DFT results

crystal & system & functional & remark & result \\
\hline
added fluorine atom in amorphous Ti₄₇N₃₃O₂₀ & not ZPE-corrected, lowest-energy site of one cell, surrounding Ti atoms at 2.07, 2.15 and 2.17 Å & RPBE on rescaled r²SCAN geometries & not checked against measurements; the glass itself settled at a site, which makes this unsure; a most stable site has a host atom moved to another place, and a lower one may have been missed; a learned potential made the glass & E_sol (most stable site, per atom, vs. F₂ gas) -4.35 eV \\
added argon atom in amorphous Ta₃₆Si₁₄N₅₀ & in one cell, at the most stable site, with nearby atoms N 2.69, Ta 2.72, Ta 2.75, N 2.78, N 2.88, N 2.88, Ta 3.11, Ta 3.38 Å away, without zero-point energy & PBEsol on rescaled r²SCAN geometries & not checked against measurements; a most stable site has a host atom moved to another place, and a lower one may have been missed; a learned potential made the glass & incorporation energy at the most stable site per atom, relative to Ar gas 1.42 eV \\
an extra O atom in amorphous TiB2 & mean over cells, without zero-point energy & r2SCAN & not checked against measurements; the glass itself settled at a site, which makes this unsure; a most stable site has a host atom moved to another place, and a lower one may have been missed; a learned potential made the glass & absorption energy per atom at the most stable site relative to triplet-state O₂ gas -3.93 eV \\
added boron atom in amorphous TiSi & in one cell, at the most stable site, with nearby atoms Si 2.11, Si 2.15, Si 2.19, Ti 2.30, Ti 2.32, Si 2.37, Ti 2.39, Ti 2.47, Ti 2.77 Å away, without zero-point energy & RPBE on rescaled r²SCAN geometries & not checked against measurements; a learned potential made the glass & E_sol per atom at the most stable site, α-rhombohedral B reference -0.69 eV \\
added fluorine atom in amorphous W₄N & not ZPE-corrected, lowest-energy site of one cell, surrounding W atoms at 2.11, 2.12 and 2.27 Å & PBEsol on rescaled r²SCAN geometries & not checked against measurements; a most stable site has a host atom moved to another place, and a lower one may have been missed; a learned potential made the glass & E_sol (most stable site, per atom, vs. F₂ gas) -1.81 eV \\
added hydrogen atom in amorphous Ru₃₇Ta₃₇N₂₆ & not ZPE-corrected, mean across cells & r2SCAN & not checked against measurements; a learned potential made the glass & E_sol (most stable site, per atom, vs. H₂ gas) -0.32 eV \\
added chlorine atom in amorphous W₂C & not ZPE-corrected, mean across cells & r2SCAN & not checked against measurements; a most stable site has a host atom moved to another place, and a lower one may have been missed; a site's energy may be too low, if the glass itself settled; a learned potential made the glass & E_sol (most stable site, per atom, vs. Cl₂ gas) 1.54 eV \\
an extra Ar atom in amorphous WN & in one cell, at the most stable site, with nearby atoms W 2.54, N 2.59, N 2.62, N 2.64, N 2.68, W 2.90, W 2.92, W 3.15, W 3.19 Å away, without zero-point energy & r2SCAN & not checked against measurements; a most stable site has a host atom moved to another place, and a lower one may have been missed; a learned potential made the glass & incorporation energy at the most stable site per atom, relative to Ar gas 4.65 eV \\